DFT results

Compound & System & Functional & Remark & G(product complex) − G(separated reactants) at 25 °C [kJ/mol] \\
\hline
Ti(OH)3-NHTi(OH)3 + HF2⁻ reaction in water (Ti–N cleavage, cluster model of an oxidized Ti nitride surface) & 3 additional explicit water molecules, 1 M etchant, pathway in which the metal first binds the incoming group & ωB97M-V/SMD//B3LYP-D4 & this method missed its lab check; includes the metal's uptake of water; the metal may hold too few waters; forms with a further bridge, which can be much lower, were left out & -113.1 \\
Si-O bond breaking by H2O, with assistance from HF, in the water-solvated Si(OSiH3)(OH)2-OSiH3 cluster model of SiO2 & 3 additional explicit water molecules, 1 M etchant, associative mechanism & PBE0-D3(BJ)/SMD//B3LYP-D4 & this method missed its lab check & 33.5 \\
the aqueous cleavage of the Si-Ge bond of Si(GeH3)2(OH)-GeH3 (a cluster model of SiGe) by HF2⁻ & 3 further explicit waters, etchant at 1 mol/L, associative path & ωB97M-V/SMD//B3LYP-D4 & this method missed its lab check & -71.1 \\
reaction Si(SiH3)(OH)2-SiH3 + F⁻ (Si-Si cleavage, aqueous, Si cluster model) & 3 additional explicit water molecules, 1 M etchant, associative mechanism & PBE0-D3(BJ)/SMD//B3LYP-D4 & this method missed its lab check & -70.7 \\
aqueous cleavage of the Sn-O bond of Sn(OH)3-OIn(OH)2(H2O) (a cluster model of an oxide of In, Ga, Zn or Sn, such as IGZO or ITO) by HF2⁻ & 3 additional explicit water molecules, 1 M etchant, pathway in which the metal first binds the incoming group & LC-ωPBE-D3(BJ)/SMD//B3LYP-D4 & this method missed its lab check; includes the metal's uptake of water; the metal may hold too few waters; forms with a further bridge, which can be much lower, were left out & -97.4 \\
hydrolysis of the Si–N bond in the SiBN cluster model Si(NH2)3-NHBH2 by H2O in aqueous solution & associative mechanism, in pure water, 3 extra water molecules treated explicitly & PBE0-D3(BJ)/SMD//B3LYP-D4 & this method missed its lab check & -64.9 \\
strained SiO2 etching by OH⁻(aq) (ring cluster Si(OH)2O(SiH2O), Si-O bond broken at Si(OH)2-O) & 3 additional explicit water molecules, 1 M etchant, associative mechanism & LC-ωPBE-D3(BJ)/SMD//B3LYP-D4 & this method missed its lab check & -109.0 \\
reaction SiH2(SiH3)-SiH3 + NH2O⁻ (Si-Si cleavage, aqueous, Si cluster model) & 3 additional explicit water molecules, 1 M etchant, associative mechanism & PBE0-D3(BJ)/SMD//B3LYP-D4 & this method missed its lab check & -36.8 \\
aqueous cleavage of the Si-N bond of Si(OPO(OH)2)(OH)2-NHSiH3 (a cluster model of nitride in phosphoric acid) by HF2⁻ & 3 additional explicit water molecules, 1 M etchant, associative mechanism & PBE0-D3(BJ)/SMD//B3LYP-D4 & this method missed its lab check & -79.7 \\
the aqueous cleavage of the Si-C bond of Si(NH2)3-CH2SiH3 (a cluster model of SiCN) by HF2⁻ & 3 further explicit waters, etchant at 1 mol/L, associative path & r2SCAN-D4/SMD//B3LYP-D4 & this method missed its lab check & -112.4 \\
Si–Si bond-breaking reaction between OH⁻ and Si(GeH3)(SiH3)(OH)-SiH3, a cluster model for SiGe, in water & 3 additional explicit water molecules, 1 M etchant, associative mechanism & ωB97M-V/C-PCM//B3LYP-D4 & this method missed its lab check & -103.0 \\
wet-etch step in which H3PO4 in water breaks the Ga-As bond of the GaAs cluster model Ga(OH)2(H2O)-AsH2 & 4 additional explicit water molecules, 1 M etchant, pathway in which the metal first binds the incoming group & ωB97M-V/C-PCM//B3LYP-D4 & this method missed its lab check; includes the metal's uptake of water; the metal may hold too few waters & 3.3 \\
H3PO4-promoted Si–N hydrolysis of the silicon nitride model cluster Si(NH2)3-NHSi(OH)3 in water & 3 additional explicit water molecules, 1 M etchant, associative mechanism & LC-ωPBE-D3(BJ)/SMD//B3LYP-D4 & this method missed its lab check & -110.3 \\
reaction Si(OH)3-SiH3 + F⁻ (Si-Si cleavage, aqueous, Si cluster model) & no further explicit waters, etchant at 1 mol/L, associative path & LC-ωPBE-D3(BJ)/SMD//B3LYP-D4 & this method missed its lab check; with so few waters the separated reactants lie too high, so the etchant seems too reactive & -122.8 \\
aqueous cleavage of the Si-O bond of Si(OPO(OH)2)(OSiH3)2-OSiH3 (a cluster model of SiO2) by HF with H3O⁺ & with 3 extra water molecules treated explicitly, 1 mol L⁻¹ preassembled etchant, via an associative pathway & ωB97M-V/SMD//B3LYP-D4 & this method missed its lab check & -5.1 \\
Si-O bond-breaking step in PSG wet etching by water alone (cluster model SiF3-OPO(OH)2) & associative mechanism, in pure water, 3 extra water molecules treated explicitly & PBE0-D3(BJ)/SMD//B3LYP-D4 & this method missed its lab check & -41.3 \\
aqueous-phase oxidation of Ge(SiH3)2(OH)-SiH3 (a cluster representing SiGe) at the Ge-Si bond by the HO2⁻ ion & 3 extra explicit H2O, [etchant] = 1 M, multistep oxidation pathway & ωB97M-V/SMD//B3LYP-D4 & this method missed its lab check & -441.9 \\
the aqueous cleavage of the Si-N bond of Si(OH)3-N(SiH3)2 (a cluster model of silicon nitride) by HF2⁻ & 3 further explicit waters, etchant at 1 mol/L, associative path & DLPNO-CCSD(T)/CBS//B3LYP-D4 plus ωB97M-V/SMD solvation & this method missed its lab check & -28.8 \\
aqueous In(OH)2(H2O)-OIn(OH)2(H2O) + HF2⁻ reaction (In–O cleavage, In2O3 cluster model) & 3 additional explicit water molecules, 1 M etchant, pathway in which the metal first binds the incoming group & LC-ωPBE-D3(BJ)/SMD//B3LYP-D4 & this method missed its lab check; includes the metal's uptake of water; the metal may hold too few waters; forms with a further bridge, which can be much lower, were left out & -47.2 \\
aqueous cleavage of the Si-O bond of Si(OSi(OH)3)2F-OSi(OH)3 (a cluster model of SiO2) by HF2⁻ & 3 additional explicit water molecules, 1 M etchant, associative mechanism & PBE0-D3(BJ)/SMD//B3LYP-D4 & this method missed its lab check & 1.0 \\
H3O⁺-mediated Ge–O bond hydrolysis in GeCl3–OGeH3 (GeO2 cluster model) in aqueous solution & 3 additional explicit water molecules, 1 M etchant, associative mechanism & ωB97M-V/C-PCM//B3LYP-D4 & this method missed its lab check & 45.9 \\
aqueous Si(OSiH3)F2-OSiH3 + NH2O⁻ reaction (Si–O cleavage, SiO2 cluster model) & 3 additional explicit water molecules, 1 M etchant, associative mechanism & LC-ωPBE-D3(BJ)/SMD//B3LYP-D4 & this method missed its lab check & -35.2 \\
aqueous cleavage of the Si-O bond of Si(OH)3-OAl(OH)3⁻ (a cluster model of a silicate of Al) by HF & 3 additional explicit water molecules, 1 M etchant, associative mechanism & PBE0-D3(BJ)/SMD//B3LYP-D4 & this method missed its lab check; includes the metal's uptake of water; the metal may hold too few waters; forms with a further bridge, which can be much lower, were left out & -1.6 \\
the aqueous cleavage of the Si-O bond of SiH(OH)2-OSiH3 (a cluster model of hydrogen silsesquioxane) by H3PO4 & 3 further explicit waters, etchant at 1 mol/L, associative path & ωB97M-V/C-PCM//B3LYP-D4 & this method missed its lab check & 28.2 \\
the aqueous cleavage of the Ga-As bond of Ga(OH)2(H2O)-AsH2 (a cluster model of GaAs) by HF & 3 further explicit waters, etchant at 1 mol/L, a path on which the metal first binds the new group & DLPNO-CCSD(T)/CBS//B3LYP-D4 plus ωB97M-V/SMD solvation & this method missed its lab check; includes the metal's uptake of water; the metal may hold too few waters & -5.3 \\
aqueous Si(OH)3-NHSi(CH3)3 + OH⁻ reaction (Si–N cleavage, SiCN cluster model) & 3 additional explicit water molecules, 1 M etchant, associative mechanism & ωB97M-V/SMD//B3LYP-D4 & this method missed its lab check & -39.3 \\
aqueous cleavage of the Sn-O bond of Sn(OH)3-OZn(OH)(H2O)2 (a cluster model of an oxide of In, Ga, Zn or Sn, such as IGZO or ITO) by HF & 3 additional explicit water molecules, 1 M etchant, pathway in which the metal first binds the incoming group & ωB97M-V/C-PCM//B3LYP-D4 & this method missed its lab check; includes the metal's uptake of water; the metal may hold too few waters; forms with a further bridge, which can be much lower, were left out & -103.3 \\
Si(NH2)(OH)2-OSiH3 + HF2⁻ reaction in water (Si–O cleavage, silicon oxynitride cluster model) & 3 additional explicit water molecules, 1 M etchant, associative mechanism & ωB97M-V/SMD//B3LYP-D4 & this method missed its lab check & -13.8 \\
aqueous cleavage of the Si-C bond of Si(OH)3-C≡CH (a cluster model of a low-k film, as made or after a plasma) by F⁻ & 3 additional explicit water molecules, 1 M etchant, associative mechanism & ωB97M-V/SMD//B3LYP-D4 & this method missed its lab check & -30.8 \\
the aqueous cleavage of the Ge-Ge bond of Ge(SiH3)2(OH)-GeH3 (a cluster model of SiGe) by OH⁻ & 3 further explicit waters, etchant at 1 mol/L, associative path & r2SCAN-D4/SMD//B3LYP-D4 & this method missed its lab check & 19.2 \\
the aqueous cleavage of the Si-N bond of Si(NHSiH3)2F-NHSiH3 (a cluster model of silicon nitride) by HF2⁻ & 3 further explicit waters, etchant at 1 mol/L, associative path & LC-ωPBE-D3(BJ)/SMD//B3LYP-D4 & this method missed its lab check & -32.4 \\
wet-etch step in which H3PO4 in water breaks the Ga-Sb bond of the GaSb cluster model Ga(OH)2(H2O)-SbH2 & 3 additional explicit water molecules, 1 M etchant, pathway in which the metal first binds the incoming group & PBE0-D3(BJ)/SMD//B3LYP-D4 & this method missed its lab check; includes the metal's uptake of water; the metal may hold too few waters & -15.0 \\